When an O atom (bonded to 3 In; 3.15 Å from the defect) at an O vacancy (charge +2; the missing O was bonded to 3 In; nearest metals In at 2.2 Å, In at 2.4 Å, In at 2.6 Å, In at 3.2 Å and In at 3.6 Å) in amorphous In2O3 is calculated with DFT-r2SCAN (remark: not checked against measurements; a learned potential made the glass; without the cell's charged background, about 0.2 eV higher per unit of positive charge; with the core hole its sign may differ), the initial-state O 1s binding-energy shift (relative to its element's mean in the defect-free film) is 0.04 eV and the initial-state O 1s binding-energy shift (relative to the same atom without the defect) is 0.00 eV.

We ran DFT-r2SCAN on an O atom (bonded to 4 In; 3.86 Å from the defect) at an O vacancy (charge +2; the missing O was bonded to 2 In and 1 Zn; nearest metals Zn at 2.0 Å, In at 2.4 Å, In at 2.6 Å, In at 3.1 Å and Zn at 3.1 Å) in amorphous In-Ga-Zn oxide (In:Ga:Zn = 4:2:3) (remark: not checked against measurements; a learned potential made the glass; without the cell's charged background, about 0.2 eV higher per unit of positive charge; with the core hole its sign may differ) and found that its initial-state O 1s binding-energy shift (relative to its element's mean in the defect-free film) is 0.46 eV and its initial-state O 1s binding-energy shift (relative to the same atom without the defect) is 0.27 eV.

When an O atom (bonded to 3 In and 1 Ga; 3.80 Å from the defect) at interstitial H (charge +1; as a hydroxyl; nearest metals Ga at 2.4 Å, Ga at 2.5 Å, In at 2.5 Å, In at 2.6 Å and Ga at 3.1 Å) in amorphous In-Ga oxide (In:Ga = 1:1) is calculated with DFT-r2SCAN (remark: not checked against measurements; a learned potential made the glass; without the cell's charged background, about 0.2 eV higher per unit of positive charge; with the core hole its sign may differ), the initial-state O 1s binding-energy shift (relative to its element's mean in the defect-free film) is 0.36 eV and the initial-state O 1s binding-energy shift (relative to the same atom without the defect) is 0.31 eV.

When an O atom (of a hydroxyl; neighbours Ga at 1.87 Å (which has 4 O), In at 2.07 Å (6 O); H at 1.019 Å; 1.02 Å from the defect) at interstitial H (charge +1; as a hydroxyl; nearest metals Ga at 2.4 Å, In at 2.6 Å, In at 2.9 Å, In at 2.9 Å and In at 3.1 Å) in amorphous indium gallium zinc oxide with an atomic ratio of In:Ga:Zn = 3:2:1 is calculated with DFT-r2SCAN (remark: not checked against measurements; a learned potential made the glass; includes a lasting rearrangement of the glass; without the cell's charged background, about 0.2 eV higher per unit of positive charge; with the core hole its sign may differ), the initial-state O 1s binding-energy shift (relative to its element's mean in the defect-free film) is 0.86 eV and the initial-state O 1s binding-energy shift (relative to the same atom without the defect) is 1.20 eV.

When an O atom (neighbours Ga at 1.84 Å (which has 4 O), Ga at 1.96 Å (3 O), Zn at 2.08 Å (4 O), Zn at 2.14 Å (5 O); 3.02 Å from the defect) at an O vacancy holding two H (charge 0; as two H on metals; the missing O was bonded to 1 Ga and 3 Zn; nearest metals Zn at 2.0 Å, Zn at 2.1 Å, Ga at 2.6 Å, Zn at 2.8 Å and Zn at 3.3 Å) in amorphous indium gallium zinc oxide with an atomic ratio of In:Ga:Zn = 1:3:6 is calculated with DFT-r2SCAN (remark: not checked against measurements; a learned potential made the glass; with the core hole its sign may differ), the initial-state O 1s binding-energy shift (relative to its element's mean in the defect-free film) is 0.59 eV and the initial-state O 1s binding-energy shift (relative to the same atom without the defect) is 0.86 eV.

When an O atom (bonded to 2 Ga and 1 Zn; 3.12 Å from the defect) at an O vacancy (charge 0; the missing O was bonded to 2 In, 1 Ga and 1 Zn; nearest metals Zn at 1.8 Å, In at 1.9 Å, In at 2.7 Å, Ga at 3.3 Å and Ga at 3.5 Å) in a-InGaZnO4 cooled at a rate of 270 × 10¹² K/s is calculated with DFT-r2SCAN (remark: not checked against measurements; a learned potential made the glass; includes a lasting rearrangement of the glass; with the core hole its sign may differ), the initial-state O 1s binding-energy shift (relative to its element's mean in the defect-free film) is -0.09 eV and the initial-state O 1s binding-energy shift (relative to the same atom without the defect) is -0.35 eV.

When an O atom (bonded to 3 Ga; 3.27 Å from the defect) at an O vacancy holding two H (charge +2; as one H on metal and a hydroxyl; the missing O was bonded to 4 Ga; nearest metals Ga at 1.8 Å, Ga at 2.0 Å, Ga at 2.2 Å, Ga at 2.2 Å and Ga at 3.3 Å) in amorphous In-Ga oxide (In:Ga = 1:2) is calculated with DFT-r2SCAN (remark: not checked against measurements; a learned potential made the glass; without the cell's charged background, about 0.2 eV higher per unit of positive charge; with the core hole its sign may differ), the initial-state O 1s binding-energy shift (relative to its element's mean in the defect-free film) is -0.10 eV and the initial-state O 1s binding-energy shift (relative to the same atom without the defect) is 0.04 eV.

We ran DFT-r2SCAN on an O atom (neighbours Zn at 1.90 Å (which has 3 O), Zn at 1.98 Å (4 O), Zn at 1.98 Å (4 O), Zn at 2.07 Å (4 O); 2.48 Å from the defect) at an O vacancy holding one H (charge +1; as H on metal; the missing O was bonded to 1 In, 1 Ga and 2 Zn; nearest metals Ga at 1.7 Å, Zn at 2.1 Å, Zn at 2.3 Å, In at 2.8 Å and Ga at 3.5 Å) in amorphous indium gallium zinc oxide with an atomic ratio of In:Ga:Zn = 1:3:2 (remark: not checked against measurements; a learned potential made the glass; without the cell's charged background, about 0.2 eV higher per unit of positive charge; with the core hole its sign may differ) and found that its initial-state O 1s binding-energy shift (relative to its element's mean in the defect-free film) is -0.03 eV and its initial-state O 1s binding-energy shift (relative to the same atom without the defect) is 0.63 eV.

When an O atom (neighbours Zn at 2.04 Å (which has 4 O), In at 2.09 Å (5 O), Ga at 2.11 Å (5 O), In at 2.16 Å (6 O); 2.79 Å from the defect) at interstitial H (charge -1; as H on metal; nearest metals In at 1.9 Å, In at 2.1 Å, In at 2.9 Å, In at 3.0 Å and Zn at 3.4 Å) in amorphous indium gallium zinc oxide with an atomic ratio of In:Ga:Zn = 4:1:1 is calculated with DFT-r2SCAN (remark: not checked against measurements; a learned potential made the glass; usually not the lowest form at this charge; without the cell's charged background, about 0.2 eV higher per unit of positive charge; with the core hole its sign may differ), the initial-state O 1s binding-energy shift (relative to its element's mean in the defect-free film) is -0.19 eV and the initial-state O 1s binding-energy shift (relative to the same atom without the defect) is -0.62 eV.

We ran DFT-r2SCAN on an O atom (bonded to 1 Ga and 3 Zn; to 3 Zn without the defect; 3.99 Å from the defect) at an O vacancy holding one H (charge -1; as H on metal; the missing O was bonded to 1 Ga and 3 Zn; nearest metals Zn at 1.5 Å, Zn at 1.6 Å, Zn at 1.8 Å, Zn at 2.0 Å and Zn at 3.3 Å) in Ga-Zn-O in the amorphous phase (Ga:Zn at. ratio 1:2) (remark: not checked against measurements; a learned potential made the glass; metals trap two of the electrons, and in HSE06 such forms are almost never as stable as charge +1; without the cell's charged background, about 0.2 eV higher per unit of positive charge; with the core hole its sign may differ) and found that its initial-state O 1s binding-energy shift (relative to its element's mean in the defect-free film) is -0.19 eV and its initial-state O 1s binding-energy shift (relative to the same atom without the defect) is 0.46 eV.

We ran DFT-r2SCAN on an O atom (bonded to 3 Ga; 2.24 Å from the defect) at an O vacancy (charge 0; the missing O was bonded to 3 Ga; nearest metals Ga at 1.1 Å, Ga at 1.7 Å, Ga at 2.6 Å, Ga at 3.1 Å and Ga at 3.5 Å) in amorphous Ga2O3 (remark: not checked against measurements; a learned potential made the glass; with the core hole its sign may differ) and found that its initial-state O 1s binding-energy shift (relative to its element's mean in the defect-free film) is 0.30 eV and its initial-state O 1s binding-energy shift (relative to the same atom without the defect) is 0.32 eV.

We ran DFT-r2SCAN on an O atom (bonded to 2 In and 2 Zn; 3.07 Å from the defect) at an O vacancy holding one H (charge +1; as H on metal; the missing O was bonded to 3 In; nearest metals In at 2.1 Å, In at 2.2 Å, In at 2.9 Å, In at 3.5 Å and Zn at 3.6 Å) in amorphous In-Zn oxide (In:Zn = 1:5) (remark: not checked against measurements; a learned potential made the glass; without the cell's charged background, about 0.2 eV higher per unit of positive charge; with the core hole its sign may differ) and found that its initial-state O 1s binding-energy shift (relative to its element's mean in the defect-free film) is 0.08 eV and its initial-state O 1s binding-energy shift (relative to the same atom without the defect) is 0.09 eV.

When an O atom (bonded to 3 Zn; 3.72 Å from the defect) at interstitial H (charge -1; as a hydroxyl; nearest metals Zn at 2.4 Å, Zn at 2.4 Å, In at 2.5 Å, In at 2.6 Å and Zn at 3.4 Å) in In-Zn-O in the amorphous phase (In:Zn at. ratio 1:3) is calculated with DFT-r2SCAN (remark: not checked against measurements; a learned potential made the glass; it may ionize in a larger cell; metals trap two of the electrons, and in HSE06 such forms are almost never as stable as charge +1; without the cell's charged background, about 0.2 eV higher per unit of positive charge; with the core hole its sign may differ), the initial-state O 1s binding-energy shift (relative to its element's mean in the defect-free film) is -0.85 eV and the initial-state O 1s binding-energy shift (relative to the same atom without the defect) is -0.35 eV.

We ran DFT-r2SCAN on an O atom (bonded to 4 Zn; 2.88 Å from the defect) at an O vacancy holding one H (charge +1; as H on metal; the missing O was bonded to 2 Ga and 1 Zn; nearest metals Ga at 1.7 Å, Zn at 1.8 Å, Ga at 3.0 Å, Zn at 3.5 Å and Zn at 3.5 Å) in Ga-Zn-O in the amorphous phase (Ga:Zn at. ratio 1:5) (remark: not checked against measurements; a learned potential made the glass; includes a lasting rearrangement of the glass; without the cell's charged background, about 0.2 eV higher per unit of positive charge; with the core hole its sign may differ) and found that its initial-state O 1s binding-energy shift (relative to its element's mean in the defect-free film) is 0.09 eV and its initial-state O 1s binding-energy shift (relative to the same atom without the defect) is 0.03 eV.

We ran DFT-r2SCAN on an O atom (neighbours Ga at 2.00 Å (which has 5 O), In at 2.09 Å (5 O), In at 2.14 Å (6 O), In at 2.18 Å (5 O)) in amorphous In-Ga oxide (In:Ga = 3:1) (defect-free, quenched sample 1) (remark: not checked against measurements; a learned potential made the glass) and found that its initial-state O 1s binding-energy shift (relative to its element's mean in the defect-free film) is 0.30 eV.

When an O atom (bonded to 3 In and 1 Zn; 3.14 Å from the defect) at an O vacancy holding one H (charge +1; as H on metal; the missing O was bonded to 4 In; nearest metals In at 2.2 Å, In at 2.3 Å, In at 2.5 Å, In at 2.7 Å and Zn at 2.9 Å) in amorphous In-Zn oxide (In:Zn = 5:1) is calculated with DFT-r2SCAN (remark: not checked against measurements; a learned potential made the glass; without the cell's charged background, about 0.2 eV higher per unit of positive charge; with the core hole its sign may differ), the initial-state O 1s binding-energy shift (relative to its element's mean in the defect-free film) is 0.03 eV and the initial-state O 1s binding-energy shift (relative to the same atom without the defect) is 0.06 eV.

When an O atom (bonded to 2 In and 1 Ga; to 3 In and 1 Ga without the defect; 1.78 Å from the defect) at interstitial H (charge +1; as a hydroxyl; nearest metals Ga at 2.5 Å, Ga at 2.6 Å, Ga at 2.6 Å, In at 2.8 Å and In at 2.9 Å) in amorphous In-Ga oxide (In:Ga = 2:1) is calculated with DFT-r2SCAN (remark: not checked against measurements; a learned potential made the glass; without the cell's charged background, about 0.2 eV higher per unit of positive charge; with the core hole its sign may differ), the initial-state O 1s binding-energy shift (relative to its element's mean in the defect-free film) is 0.15 eV and the initial-state O 1s binding-energy shift (relative to the same atom without the defect) is -0.34 eV.

We ran DFT-r2SCAN on an O atom (bonded to 1 In and 2 Ga; to 2 In and 1 Ga without the defect; 3.11 Å from the defect) at an O vacancy holding one H (charge +1; as H on metal; the missing O was bonded to 1 In, 2 Ga and 1 Zn; nearest metals Ga at 2.0 Å, Ga at 2.2 Å, Zn at 2.2 Å, In at 2.6 Å and Ga at 2.9 Å) in amorphous In-Ga-Zn oxide (In:Ga:Zn = 2:3:1) (remark: not checked against measurements; a learned potential made the glass; includes a lasting rearrangement of the glass; without the cell's charged background, about 0.2 eV higher per unit of positive charge; with the core hole its sign may differ) and found that its initial-state O 1s binding-energy shift (relative to its element's mean in the defect-free film) is 0.27 eV and its initial-state O 1s binding-energy shift (relative to the same atom without the defect) is 0.55 eV.

When an O atom (bonded to 3 In and 1 Ga; 2.67 Å from the defect) at interstitial H (charge -1; as a hydroxyl; nearest metals In at 2.6 Å, Zn at 2.6 Å, In at 2.6 Å, In at 2.6 Å and Zn at 2.7 Å) in amorphous indium gallium zinc oxide with an atomic ratio of In:Ga:Zn = 2:1:1 is calculated with DFT-r2SCAN (remark: not checked against measurements; a learned potential made the glass; it may ionize in a larger cell; metals trap two of the electrons, and in HSE06 such forms are almost never as stable as charge +1; without the cell's charged background, about 0.2 eV higher per unit of positive charge; with the core hole its sign may differ), the initial-state O 1s binding-energy shift (relative to its element's mean in the defect-free film) is -0.08 eV and the initial-state O 1s binding-energy shift (relative to the same atom without the defect) is 0.12 eV.

When an O atom (bonded to 1 In and 3 Zn; 3.93 Å from the defect) at interstitial H (charge -1; as H on metal; nearest metals In at 1.9 Å, In at 2.1 Å, In at 2.9 Å, In at 3.2 Å and In at 3.7 Å) in amorphous In-Ga-Zn oxide (In:Ga:Zn = 3:1:1) is calculated with DFT-r2SCAN (remark: not checked against measurements; a learned potential made the glass; usually not the lowest form at this charge; includes a lasting rearrangement of the glass; without the cell's charged background, about 0.2 eV higher per unit of positive charge; with the core hole its sign may differ), the initial-state O 1s binding-energy shift (relative to its element's mean in the defect-free film) is -0.33 eV and the initial-state O 1s binding-energy shift (relative to the same atom without the defect) is -0.28 eV.

We ran DFT-r2SCAN on an O atom (bonded to 2 In and 2 Zn; 3.87 Å from the defect) at an O vacancy (charge 0; the missing O was bonded to 2 In and 2 Zn; nearest metals Zn at 1.7 Å, In at 2.0 Å, In at 2.1 Å, Zn at 2.4 Å and In at 3.2 Å) in amorphous indium gallium zinc oxide with an atomic ratio of In:Ga:Zn = 1:1:2 (remark: not checked against measurements; a learned potential made the glass; with the core hole its sign may differ) and found that its initial-state O 1s binding-energy shift (relative to its element's mean in the defect-free film) is -0.46 eV and its initial-state O 1s binding-energy shift (relative to the same atom without the defect) is -0.04 eV.

We ran DFT-r2SCAN on an O atom (bonded to 2 In and 1 Zn; 3.97 Å from the defect) at interstitial H (charge +1; as a hydroxyl; nearest metals Zn at 2.5 Å, In at 2.7 Å, Ga at 2.8 Å, Ga at 3.0 Å and In at 3.1 Å) in amorphous indium gallium zinc oxide with an atomic ratio of In:Ga:Zn = 3:1:2 (remark: not checked against measurements; a learned potential made the glass; the structure isn't a minimum in HSE06; without the cell's charged background, about 0.2 eV higher per unit of positive charge; with the core hole its sign may differ) and found that its initial-state O 1s binding-energy shift (relative to its element's mean in the defect-free film) is 0.26 eV and its initial-state O 1s binding-energy shift (relative to the same atom without the defect) is 0.15 eV.

We ran DFT-r2SCAN on an O atom (bonded to 1 In, 1 Ga and 1 Zn; 3.76 Å from the defect) at interstitial H (charge -1; as a hydroxyl; nearest metals Ga at 2.4 Å, Zn at 2.5 Å, Zn at 2.5 Å, Ga at 2.8 Å and In at 3.0 Å) in amorphous indium gallium zinc oxide with an atomic ratio of In:Ga:Zn = 1:4:1 (remark: not checked against measurements; a learned potential made the glass; it may ionize in a larger cell; metals trap two of the electrons, and in HSE06 such forms are almost never as stable as charge +1; without the cell's charged background, about 0.2 eV higher per unit of positive charge; with the core hole its sign may differ) and found that its initial-state O 1s binding-energy shift (relative to its element's mean in the defect-free film) is -0.08 eV and its initial-state O 1s binding-energy shift (relative to the same atom without the defect) is 0.08 eV.

When an O atom (bonded to 1 In and 2 Ga; 3.17 Å from the defect) at an O vacancy (charge 0; the missing O was bonded to 3 Ga; nearest metals Ga at 1.5 Å, Ga at 1.8 Å, Ga at 2.1 Å, Ga at 3.2 Å and Ga at 3.5 Å) in In-Ga-O in the amorphous phase (In:Ga at. ratio 1:5) is calculated with DFT-r2SCAN (remark: not checked against measurements; a learned potential made the glass; with the core hole its sign may differ), the initial-state O 1s binding-energy shift (relative to its element's mean in the defect-free film) is -0.17 eV and the initial-state O 1s binding-energy shift (relative to the same atom without the defect) is -0.15 eV.

We ran DFT-r2SCAN on an O atom (bonded to 1 In and 3 Zn; 2.81 Å from the defect) at an O vacancy holding one H (charge +1; as H on metal; the missing O was bonded to 2 In and 2 Zn; nearest metals Zn at 2.0 Å, Zn at 2.1 Å, In at 2.1 Å, In at 2.4 Å and Zn at 3.4 Å) in In-Zn-O in the amorphous phase (In:Zn at. ratio 1:2) (remark: not checked against measurements; a learned potential made the glass; without the cell's charged background, about 0.2 eV higher per unit of positive charge; with the core hole its sign may differ) and found that its initial-state O 1s binding-energy shift (relative to its element's mean in the defect-free film) is -0.12 eV and its initial-state O 1s binding-energy shift (relative to the same atom without the defect) is 0.24 eV.

When an O atom (neighbours Zn at 1.90 Å (which has 4 O), Zn at 1.91 Å (4 O), Zn at 1.92 Å (4 O); 3.19 Å from the defect) at an O vacancy holding one H (charge +1; as H on metal; the missing O was bonded to 1 Ga and 2 Zn; nearest metals Ga at 1.7 Å, Zn at 1.9 Å, Zn at 2.9 Å, Ga at 3.4 Å and Zn at 3.4 Å) in amorphous In-Ga-Zn oxide (In:Ga:Zn = 1:1:4) is calculated with DFT-r2SCAN (remark: not checked against measurements; a learned potential made the glass; without the cell's charged background, about 0.2 eV higher per unit of positive charge; with the core hole its sign may differ), the initial-state O 1s binding-energy shift (relative to its element's mean in the defect-free film) is -0.64 eV and the initial-state O 1s binding-energy shift (relative to the same atom without the defect) is -0.27 eV.

We ran DFT-r2SCAN on an O atom (bonded to 1 Ga and 2 Zn; 2.45 Å from the defect) at interstitial H (charge +1; as a hydroxyl; nearest metals Zn at 2.6 Å, In at 2.8 Å, Zn at 2.8 Å, In at 2.9 Å and Ga at 3.0 Å) in amorphous In-Ga-Zn oxide (In:Ga:Zn = 5:1:3) (remark: not checked against measurements; a learned potential made the glass; includes a lasting rearrangement of the glass; without the cell's charged background, about 0.2 eV higher per unit of positive charge; with the core hole its sign may differ) and found that its initial-state O 1s binding-energy shift (relative to its element's mean in the defect-free film) is 0.00 eV and its initial-state O 1s binding-energy shift (relative to the same atom without the defect) is 0.14 eV.

When an O atom (bonded to 1 In, 1 Ga and 1 Zn; 3.24 Å from the defect) at an O vacancy (charge 0; the missing O was bonded to 2 Ga and 1 Zn; nearest metals Ga at 1.4 Å, Ga at 1.7 Å, Zn at 2.0 Å, Zn at 3.0 Å and In at 3.2 Å) in amorphous indium gallium zinc oxide with an atomic ratio of In:Ga:Zn = 2:1:2 is calculated with DFT-r2SCAN (remark: not checked against measurements; a learned potential made the glass; with the core hole its sign may differ), the initial-state O 1s binding-energy shift (relative to its element's mean in the defect-free film) is -0.31 eV and the initial-state O 1s binding-energy shift (relative to the same atom without the defect) is -0.13 eV.

When an O atom (bonded to 1 In, 1 Ga and 2 Zn; 3.29 Å from the defect) at interstitial H (charge -1; as a hydroxyl; nearest metals Zn at 2.5 Å, Ga at 2.5 Å, In at 2.8 Å, Zn at 2.8 Å and In at 3.0 Å) in amorphous In-Ga-Zn oxide (In:Ga:Zn = 2:2:1) is calculated with DFT-r2SCAN (remark: not checked against measurements; a learned potential made the glass; metals trap two of the electrons, and in HSE06 such forms are almost never as stable as charge +1; without the cell's charged background, about 0.2 eV higher per unit of positive charge; with the core hole its sign may differ), the initial-state O 1s binding-energy shift (relative to its element's mean in the defect-free film) is 0.67 eV and the initial-state O 1s binding-energy shift (relative to the same atom without the defect) is -0.24 eV.

When an O atom (neighbours Ga at 1.90 Å (which has 4 O), Zn at 1.98 Å (4 O), Zn at 2.05 Å (4 O), Zn at 2.10 Å (4 O); 1.75 Å from the defect) at an O vacancy (charge +2; the missing O was bonded to 2 Ga and 2 Zn; nearest metals Ga at 1.8 Å, Zn at 2.3 Å, Zn at 2.6 Å, Ga at 2.6 Å and Zn at 3.0 Å) in Ga-Zn-O in the amorphous phase (Ga:Zn at. ratio 2:1) is calculated with DFT-r2SCAN (remark: not checked against measurements; a learned potential made the glass; includes a lasting rearrangement of the glass; without the cell's charged background, about 0.2 eV higher per unit of positive charge; with the core hole its sign may differ), the initial-state O 1s binding-energy shift (relative to its element's mean in the defect-free film) is 0.60 eV and the initial-state O 1s binding-energy shift (relative to the same atom without the defect) is 1.83 eV.